OH- and NH-covered beta-phase Si₃N₄(0001) (6.0 and 6.0 per nm², respectively), Zr atom (in C11H24N3Zr; bonded to 3 N and 5 C, and to O of the surface) of reacted ZrCp(NMe2)3 (turned into C11H24N3Zr (with H from the slab, on O)), coverage 0.67 per nm² by r2SCAN+rVV10 (remark: the surface is metastable, as it has a lower form; other products may be lower) => minimum Zr–N bond length 2.06 angstrom, max. Zr-N bond distance 2.52 angstrom, minimum Zr–C bond length 2.52 angstrom, max. Zr-C bond distance 2.56 angstrom, d(Zr–O_surf) 2.25 angstrom, perpendicular height above the outermost heavy atom of the adsorbate-free substrate 2.4 angstrom
adsorbate-free Cu(111), Zr atom (bonded to 4 N, and to Cu of the surface) of intact adsorbed Zr(NMe2)4, coverage 0.67 per nm² by r2SCAN+rVV10 => minimum Zr–N bond length 2.05 angstrom, max. Zr-N bond distance 2.16 angstrom, d(Zr–Cu_surf) 3.04 angstrom, perpendicular height above the outermost heavy atom of the adsorbate-free substrate 2.8 angstrom
α-cristobalite SiO₂(101) surface with 4.9 single silanol groups per nm², Zr atom (in C6H17N3Zr; bonded to 3 N, and to 2 O of the surface) of the adsorbed product of the step O-Zr(NMe2)3* + H → O-Zr(NMe2)2(NMeCH2)* + H2 (earlier: Zr(NMe2)4 binds at O-H and loses NMe2 as HNMe2), coverage 0.61 per nm² by r2SCAN+rVV10 (remark: the product may have lower forms) => minimum Zr–N bond length 2.04 angstrom, max. Zr-N bond distance 2.15 angstrom, closest Zr–O contact distance to the surface 2.01 angstrom, longest Zr–O(surf) bond length 2.53 angstrom, perpendicular height above the outermost heavy atom of the adsorbate-free substrate 1.3 angstrom